180° (010) wall between ferroelectric domains of Pca21 orthorhombic ZrO2, with the tetragonal pattern reversed and the polar layers in register, which is locally Pbca, at -2% biaxial strain across the polar axis / HSE06 on r²SCAN+rVV10 geometries (remark: not checked against measurements) / theoretical electronic band gap (of a single domain, on the supercell's k-mesh): 5.51 eV / theoretical electronic band gap (with the walls, on the supercell's k-mesh): 5.47 eV / valence band maximum relative to that of a single domain: 0.00 eV / conduction band edge relative to a single domain's: -0.04 eV
TiO2:Ga (rutile, 2 Ga_Ti + 1 V_O in 8 f.u.), lowest arrangement found, (110) film at -2% biaxial strain, space group Cm / DFT-LDA (remark: not checked against measurements; for one orientation of the dopants) / theoretical electronic band gap: 2.09 eV
wurtzite AlN with 16.7% Ga and 16.7% La on the cation sublattice, stress-free, one quasi-random Al32Ga8La8N48 cell / HSE06 hybrid DFT (remark: this method missed its lab check) / theoretical electronic band gap (counting any defect levels): 3.34 eV
polar orthorhombic Hf0.5Zr0.5O2 (space group 29) with cation-site Cr at 6.25% and compensating O vacancies on 1.56% of the O sublattice, stress-free, one quasi-random Hf15Zr15Cr2O63 cell / r²SCAN+rVV10 (remark: not checked against measurements) / theoretical electronic band gap (counting any defect levels): 2.67 eV
wurtzite Al0.67Sc0.33N with 4.17% Zn and 4.17% Ti on the cation sublattice, stress-free, one quasi-random Al28Sc16Ti2Zn2N48 cell, uniform polarization reversal through the layered hexagonal structure / HSE06 on r²SCAN+rVV10 geometries / theoretical electronic band gap (at the transition state): 2.47 eV
wz-AlN with a cation-site Gd concentration of 25%, stress-free, one quasi-random Al36Gd12N48 cell, lowest unconstrained path found for polarization reversal in 48 formula units / HSE06 on r²SCAN+rVV10 geometries (remark: 4f levels left out) / theoretical electronic band gap (at the transition state): 3.52 eV
P-doped m-Hf0.5Zr0.5O2 (space group P21/c), 12.5% P and 3.12% charge-compensating vacancies on the cation sites, stress-free, one quasi-random Zr14Hf13P4O64 cell / HSE06 hybrid DFT (remark: not checked against measurements) / theoretical electronic band gap (counting any defect levels): 5.11 eV
polar orthorhombic HfO2 (space group 29) with cation-site Ba at 3.12% and compensating O vacancies on 1.56% of the O sublattice, (001) film at -1% biaxial strain, one quasi-random Hf31BaO63 cell / r²SCAN+rVV10 (remark: not checked against measurements) / theoretical electronic band gap (counting any defect levels): 4.55 eV
wurtzite AlN with 8.33% Ca and 8.33% Si on the cation sublattice, (0001) film at +3% biaxial strain, one quasi-random Al40Ca4Si4N48 cell, lowest unconstrained path found for polarization reversal in 48 formula units / HSE06 on r²SCAN+rVV10 geometries / theoretical electronic band gap (at the transition state): 3.98 eV
anatase TiO2 supercell of 8 formula units with 1 Sc and 1 Ta substituting for Ti, lowest arrangement found, stress-free, space group P-42m / HSE06 on r²SCAN+rVV10 geometries (remark: not checked against measurements) / theoretical electronic band gap: 3.66 eV
(La, Al) co-substituted perovskite CaTiO3 (4 La on Ca sites and 4 Al on Ti sites per 8 formula units), one quasi-random cell, stress-free, space group P1 / HSE06 on r²SCAN+rVV10 geometries (remark: not checked against measurements) / theoretical electronic band gap: 4.00 eV
TiO2:La (rutile, 2 La_Ti + 1 V_O in 8 f.u.), lowest arrangement found, (001) film at -2% biaxial strain, space group P1 / DD-PBE0 on r²SCAN+rVV10 geometries (remark: not checked against measurements; the rutile cell is partly reconstructed) / theoretical electronic band gap: 4.62 eV
perovskite-structured SrTiO3, (111) film clamped to the lattice of LaNiO3, space group C2/m / HSE06 on r²SCAN+rVV10 geometries (remark: not checked against measurements) / theoretical electronic band gap: 3.47 eV
zinc blende GaN with Dy on 16.7% of the cation sites, stress-free, one quasi-random Ga40Dy8N48 cell / r2SCAN meta-GGA (remark: the same calculation in HSE06 missed its lab check; 4f levels left out) / theoretical electronic band gap (counting any defect levels): 2.22 eV
anatase TiO2 supercell of 8 formula units with 2 La and 1 W substituting for Ti, lowest arrangement found, stress-free, space group P1 / DD-PBE0 on r²SCAN+rVV10 geometries (remark: not checked against measurements; the anatase cell is probably only metastable; the anatase cell is partly reconstructed) / theoretical electronic band gap: 4.22 eV
HfO2 in the tetragonal P42/nmc structure with Gd replacing 6.25% of the cations, charge-balanced by vacancies on 1.56% of the O sites, clamped to the polar phase's (001) plane at -1% biaxial strain, in its own lowest orientation, one quasi-random Hf30Gd2O63 cell / DFT (PBEsol) (remark: not checked against measurements; 4f levels left out) / theoretical electronic band gap (counting any defect levels): 4.36 eV
8-formula-unit perovskite SrTiO3 cell containing 1 Sc in place of Ti and 1 H on interstitial sites, lowest arrangement found, stress-free, space group P1 / HSE06 on r²SCAN+rVV10 geometries (remark: not checked against measurements) / theoretical electronic band gap: 3.47 eV
B1-phase AlN with Zn occupying 25% and Hf occupying 25% of cation sites, stress-free, one quasi-random Al24Zn12Hf12N48 cell / DFT-LDA (remark: the same calculation in HSE06 missed its lab check) / theoretical electronic band gap (counting any defect levels): 1.46 eV
layered hexagonal (held flat) Al0.75Sc0.25N with Y on 16.7% of the cation sites, clamped to the wurtzite phase's (0001) plane at 0% biaxial strain, one quasi-random Al28Sc12Y8N48 cell / HSE06 on r²SCAN+rVV10 geometries (remark: this method missed its lab check) / theoretical electronic band gap (counting any defect levels): 2.36 eV
tetragonal ZrO2 (P42/nmc) whose cation sites are 3.12% Y and 3.12% Ga and whose O sites are 1.56% vacant for charge compensation, stress-free, one quasi-random Zr30YGaO63 cell / DFT-LDA (remark: not checked against measurements) / theoretical electronic band gap (counting any defect levels): 3.98 eV
ML α-In2Se3, relaxed from a polar start, fourfold metal below and sixfold above / HSE06 on r²SCAN+rVV10 geometries (remark: not checked against measurements; another form is lower than the polar one) / theoretical electronic band gap: 1.56 eV
rutile phase of TiO2, (100) film at -2% biaxial strain, space group Pnnm / DD-PBE0 on r²SCAN+rVV10 geometries (remark: not checked against measurements) / theoretical electronic band gap: 3.15 eV
Ce:HfO2 (monoclinic P21/c, 12.5% cation substitution, dopants clustered on adjacent sites), stress-free, Hf28Ce4O64 cell / HSE06 on r²SCAN+rVV10 geometries (remark: not checked against measurements) / theoretical electronic band gap (counting any defect levels): 3.95 eV
t-HfO2 (space group P42/nmc) with 3.12% Si on cation sites and 1.56% uncompensated V_O per O site, stress-free, one quasi-random Hf31SiO63 cell / HSE06 hybrid DFT (remark: not checked against measurements; the tetragonal cell is distorted, and is tetragonal only on average) / theoretical electronic band gap (counting any defect levels): 2.59 eV
wz-AlN with a cation-site Sc concentration of 41.7%, (0001) film at -3% biaxial strain, one quasi-random Al28Sc20N48 cell, uniform polarization reversal through the layered hexagonal structure / HSE06 on r²SCAN+rVV10 geometries / theoretical electronic band gap (at the transition state): 2.37 eV
tetragonal (P42/nmc) ZrO2 with Ba on 3.12% of the cation sites and compensating vacancies on 1.56% of the O sites, clamped to the polar phase's (111) plane at +3% biaxial strain, in its own lowest orientation, one quasi-random Zr31BaO63 cell / DFT-LDA (remark: not checked against measurements; the tetragonal cell is distorted, and is tetragonal only on average) / theoretical electronic band gap (counting any defect levels): 3.68 eV
monoclinic (P21/c) Hf0.5Zr0.5O2, clamped to the polar phase's (001) plane at 0% biaxial strain, in its own lowest orientation, one quasi-random Hf16Zr16O64 cell / HSE06 on r²SCAN+rVV10 geometries (remark: not checked against measurements) / theoretical electronic band gap: 5.46 eV
P21/c monoclinic phase of Hf0.5Zr0.5O2 with Eu dopants at 6.25% of cation sites and charge-neutralizing O vacancies at 1.56% of sites, stress-free, one quasi-random Hf15Zr15Eu2O63 cell / HSE06 hybrid DFT (remark: not checked against measurements; 4f levels left out) / theoretical electronic band gap (counting any defect levels): 5.13 eV
8-formula-unit perovskite BaTiO3 cell containing 1 Y and 1 Ta in place of Ti atoms, lowest arrangement found, stress-free, space group Cm / DD-PBE0 on r²SCAN+rVV10 geometries (remark: not checked against measurements) / theoretical electronic band gap: 3.81 eV
P21/c monoclinic phase of ZrO2 with Y dopants at 6.25% of cation sites and charge-neutralizing O vacancies at 1.56% of sites, clamped to the polar phase's (001) plane at -3% biaxial strain, in its own lowest orientation, one quasi-random Zr30Y2O63 cell / r2SCAN meta-GGA (remark: not checked against measurements) / theoretical electronic band gap (counting any defect levels): 4.07 eV
wurtzite AlN with Mg on 8.33% of the cation sites and Ti on 8.33% of the cation sites, (0001) film at +3% biaxial strain, one quasi-random Al40Mg4Ti4N48 cell / HSE06 on r²SCAN+rVV10 geometries (remark: this method missed its lab check) / theoretical electronic band gap (counting any defect levels): 3.03 eV
wurtzite Al0.75Sc0.25N with Hf on 8.33% of the cation sites and C on 8.33% of the anion sites, stress-free, one quasi-random Al32Sc12Hf4C4N44 cell / HSE06 on r²SCAN+rVV10 geometries (remark: this method missed its lab check) / theoretical electronic band gap (counting any defect levels): 3.46 eV